We ran HSE06-D3(BJ)//r²SCAN+rVV10 on the ligand transfer Cl* + CH3COOH → CH3COO* + HCl, which hands CH3COO to a top Hf atom (originally bonded to 4 O and 3 Cl) on Cl-covered monoclinic HfO2(-111), 9.2 Cl atoms/nm² (A = 1.31 nm² per surface cell) (remark: not checked against measurements; a far lower form of the product probably exists; includes the strain of a crowded layer; the product has a lower form) and found that its energy of the separated products relative to the separated reactants is 0.18 eV and its energy of the desorbed gaseous product relative to its adsorbed state is 0.36 eV. We ran RPBE ΔSCF on r²SCAN+rVV10 geometries on a C atom (bonded to H, O and C) of intact adsorbed benzaldehyde on bare Cu(111) (coverage 1.14 per nm²) (remark: not checked against measurements) and found that its core-level C 1s binding-energy shift (relative to C bonded to H, O and C in gaseous benzaldehyde, after adding the adsorbate-free surface's work function) is -3.04 eV. When an F atom (bonded to Si of the surface; F-surface Si 1.60 Å) of reacted F2 (split into 2 × F (on Si)) on Cl–Si(100)(2×1) with one Si–Cl bond per dimer atom (0.85 nm⁻² coverage) is calculated with r²SCAN ΔSCF on r²SCAN+rVV10 geometries (remark: other products may be lower), the F 1s BE (vs. E_vac of the adsorbate-free surface, one-point calibration to experiment) is 691.08 eV. We ran r²SCAN+rVV10//rev-vdW-DF2 on the CH3C(CH3)N–NiSi(010) adsorption system (nickel/silicon surface termination, Miller indices in the b < a < c setting) (remark: the same calculation in rev-vdW-DF2 missed its lab check) and found that its energy of formation from CH4(g), NH3(g) and H2(g) is 1.79 eV.